Simulation summary

MgZr(SO₄)₃ [R3c, #161]
functional: DFT-r2SCAN
electron density of states mass: 9.3 m_e
effective density of conduction states at 300 K: 7.1e+20 per cm³
distance to the next conduction band: 0.00 eV
hole mass: 9.0 m_e
hole density of states mass: 5.7 m_e
effective density of valence states at 300 K: 3.4e+20 per cm³

RbK₂ZrF₇ [Cm, #8]
functional: DFT-r2SCAN
electron density of states mass: 0.77 m_e
effective density of conduction states at 300 K: 1.7e+19 per cm³
distance to the next conduction band: 0.12 eV
hole mass: 30 m_e
hole density of states mass: 21 m_e
effective density of valence states at 300 K: 2.5e+21 per cm³

Li₃SmDy₂S₆ [C2/m, #12]
functional: DFT-r2SCAN
electron density of states mass: 1.2 m_e
effective density of conduction states at 300 K: 3.2e+19 per cm³
distance to the next conduction band: 0.61 eV
hole mass: 0.96 m_e
hole density of states mass: 2.6 m_e
effective density of valence states at 300 K: 1.1e+20 per cm³

Sr₂MgCrN₄ [Pmmn, #59]
functional: DFT-r2SCAN
electron density of states mass: 2.1 m_e
effective density of conduction states at 300 K: 7.4e+19 per cm³
distance to the next conduction band: 0.69 eV
hole mass: 2.1 m_e
hole density of states mass: 2.1 m_e
effective density of valence states at 300 K: 7.6e+19 per cm³

SiP₂Se₆ [R3, #146]
functional: r2SCAN+rVV10
electron density of states mass: 0.26 m_e
effective density of conduction states at 300 K: 3.3e+18 per cm³
distance to the next conduction band: 1.57 eV
hole mass: 1.8 m_e
hole density of states mass: 7.0 m_e
effective density of valence states at 300 K: 4.6e+20 per cm³

ZnGaAlTe₂Se₂ [P1, #1]
functional: r2SCAN+rVV10
electron density of states mass: 0.48 m_e
effective density of conduction states at 300 K: 8.4e+18 per cm³
distance to the next conduction band: 0.57 eV
hole mass: 0.52 m_e
hole density of states mass: 1.3 m_e
effective density of valence states at 300 K: 3.9e+19 per cm³

BaPrCuTe₃ [Cmcm, #63]
functional: r2SCAN+rVV10
electron density of states mass: 0.58 m_e
effective density of conduction states at 300 K: 1.1e+19 per cm³
distance to the next conduction band: 0.35 eV
hole mass: 0.55 m_e
hole density of states mass: 0.69 m_e
effective density of valence states at 300 K: 1.4e+19 per cm³

C10H16O [P21]
functional: r2SCAN+rVV10
electron density of states mass: 12 m_e
effective density of conduction states at 300 K: 9.9e+20 per cm³
distance to the next conduction band: 0.00 eV
hole mass: 16 m_e
hole density of states mass: 13 m_e
effective density of valence states at 300 K: 1.2e+21 per cm³

Rb₂KPaO₄ [P2/m, #10]
functional: DFT-r2SCAN
electron density of states mass: 4.6 m_e
effective density of conduction states at 300 K: 2.4e+20 per cm³
distance to the next conduction band: 0.04 eV
hole mass: 2.9 m_e
hole density of states mass: 3.6 m_e
effective density of valence states at 300 K: 1.7e+20 per cm³

caesium hexachloroplumbate(IV) [Fm3̄m, #225]
functional: r2SCAN+rVV10
electron density of states mass: 0.48 m_e
effective density of conduction states at 300 K: 8.2e+18 per cm³
hole mass: 2.5 m_e
hole density of states mass: 8.7 m_e
effective density of valence states at 300 K: 6.5e+20 per cm³
distance to the next valence band: 0.00 eV

CdPdF₆ [R3̄, #148]
functional: DFT-r2SCAN
electron density of states mass: 9.5 m_e
effective density of conduction states at 300 K: 7.3e+20 per cm³
distance to the next conduction band: 0.24 eV
hole mass: 4.0 m_e
hole density of states mass: 8.8 m_e
effective density of valence states at 300 K: 6.5e+20 per cm³

LiBaLaS₃ [Pnma, #62]
functional: DFT-r2SCAN
electron density of states mass: 0.83 m_e
effective density of conduction states at 300 K: 1.9e+19 per cm³
distance to the next conduction band: 0.38 eV
hole mass: 1.4 m_e
hole density of states mass: 1.6 m_e
effective density of valence states at 300 K: 4.9e+19 per cm³

Cs₂Pa₃IrO₁₂ [C2/m, #12]
functional: DFT-r2SCAN
electron density of states mass: 6.0 m_e
effective density of conduction states at 300 K: 3.6e+20 per cm³
distance to the next conduction band of its spin: 0.00 eV
hole mass: 11 m_e
hole density of states mass: 5.2 m_e
effective density of valence states at 300 K: 3e+20 per cm³

Ca3SiN3F [C2/c]
functional: DFT-r2SCAN
electron density of states mass: 0.52 m_e
effective density of conduction states at 300 K: 9.3e+18 per cm³
distance to the next conduction band: 0.31 eV
hole mass: 3.9 m_e
hole density of states mass: 5.2 m_e
effective density of valence states at 300 K: 3e+20 per cm³

Zn₃AsIBr₂ [Pm, #6]
functional: r2SCAN+rVV10
electron density of states mass: 0.23 m_e
effective density of conduction states at 300 K: 2.9e+18 per cm³
distance to the next conduction band: 0.63 eV
hole mass: 0.42 m_e
hole density of states mass: 0.84 m_e
effective density of valence states at 300 K: 1.9e+19 per cm³

CsAgTeS₃ [P2₁/c, #14]
functional: r2SCAN+rVV10
electron density of states mass: 3.1 m_e
effective density of conduction states at 300 K: 1.4e+20 per cm³
distance to the next conduction band: 0.02 eV
hole mass: 1.6 m_e
hole density of states mass: 2.5 m_e
effective density of valence states at 300 K: 1e+20 per cm³

C₄H₃Cl₂NS [P2₁/c, #14]
functional: r2SCAN+rVV10
electron density of states mass: 3.1 m_e
effective density of conduction states at 300 K: 1.4e+20 per cm³
distance to the next conduction band: 0.00 eV
hole mass: 3.6 m_e
hole density of states mass: 4.4 m_e
effective density of valence states at 300 K: 2.3e+20 per cm³

CsBaTmCl6 [P-31c]
functional: r2SCAN+rVV10
electron density of states mass: 0.52 m_e
effective density of conduction states at 300 K: 9.3e+18 per cm³
distance to the next conduction band: 0.29 eV
hole mass: 14 m_e
hole density of states mass: 20 m_e
effective density of valence states at 300 K: 2.3e+21 per cm³

K₄ZnU₃N₈ [R3̄m, #166]
functional: DFT-r2SCAN
electron density of states mass: 2.3 m_e
effective density of conduction states at 300 K: 8.5e+19 per cm³
distance to the next conduction band: 0.32 eV
hole mass: 1.7 m_e
hole density of states mass: 4.5 m_e
effective density of valence states at 300 K: 2.4e+20 per cm³

Cd₆SnO₈ [Fm3̄m, #225]
functional: DFT-r2SCAN
electron density of states mass: 0.19 m_e
effective density of conduction states at 300 K: 2.1e+18 per cm³
distance to the next conduction band: 4.17 eV
hole mass: 1.1 m_e
hole density of states mass: 3.2 m_e
effective density of valence states at 300 K: 1.5e+20 per cm³

ordered Hg₀.₇₅Cd₀.₂₅Cl₂ [R3̄m, #166]
functional: r2SCAN+rVV10
electron density of states mass: 0.39 m_e
effective density of conduction states at 300 K: 6e+18 per cm³
distance to the next conduction band: 0.55 eV
hole mass: 2.2 m_e
hole density of states mass: 7.9 m_e
effective density of valence states at 300 K: 5.5e+20 per cm³

Cu₂CdGeTe₃Se [Cm, #8]
functional: r2SCAN+rVV10
electron density of states mass: 0.20 m_e
effective density of conduction states at 300 K: 2.3e+18 per cm³
distance to the next conduction band: 1.47 eV
hole mass: 0.40 m_e
hole density of states mass: 0.73 m_e
effective density of valence states at 300 K: 1.6e+19 per cm³

CaPuBr₆ [R3̄, #148]
functional: r2SCAN+rVV10
electron density of states mass: 6.6 m_e
effective density of conduction states at 300 K: 4.2e+20 per cm³
distance to the next conduction band of its spin: 0.22 eV
distance to the conduction bottom of the other spin: 1.20 eV
hole mass: 2.3 m_e
hole density of states mass: 1.8 m_e

C₄H₁₀AuO₂PSe₂ [Iba2, #45]
functional: r2SCAN+rVV10
electron density of states mass: 5.3 m_e
effective density of conduction states at 300 K: 3.1e+20 per cm³
distance to the next conduction band: 0.02 eV
hole mass: 0.59 m_e
hole density of states mass: 2.3 m_e
effective density of valence states at 300 K: 8.8e+19 per cm³